First-principles data

Q: What does LAK on r2SCAN geometries give for an O atom (bonded to 3 In; 3.41 Å from the defect) at an O vacancy (charge +2; the missing O was bonded to 1 In, 1 Ga and 1 Zn; nearest metals Ga at 2.1 Å, In at 2.5 Å, Zn at 2.5 Å, In at 3.3 Å and Ga at 3.4 Å) in low-density a-InGaZnO4 (ρ = 4.75 g/cm³) (remark: such values missed their lab check; a learned potential made the glass)?
A: The C_Q(¹⁷O) is -4.11 MHz.